DFT results

r2SCAN+U gives tetragonal ordered Sr1.5Ca0.5MnO4 in #99 a Sr-projected mean phonon frequency of 157 cm^-1, a Ca-projected mean phonon frequency of 187 cm^-1, a Mn-projected mean phonon frequency of 331 cm^-1 and an O-projected mean phonon frequency of 392 cm^-1. r2SCAN with spin–orbit coupling gives monoclinic Cu2SSiTe3Zn in #8 (remark: The undoped crystal's own electrons and holes change the coefficient by 10 μV/K or more up to 10¹⁸ per cm³ at 600 K and up to 10¹⁹ at 900 K, and the second set's often at heavier doping and lower temperature too. Those values, of which some even have their sign reversed, hang on the gap, and on giving electrons and holes the same relaxation time. r2SCAN usually makes a gap too narrow. HSE06 gives these bands a gap of 1.02 eV) an undoped conductivity σ divided by scattering time τ at 300 K of 7.5e-05 ×10¹⁸ per Ω m s, an undoped conductivity σ divided by scattering time τ at 600 K of 0.026 ×10¹⁸ per Ω m s and an undoped conductivity σ divided by scattering time τ at 900 K of 0.26 ×10¹⁸ per Ω m s.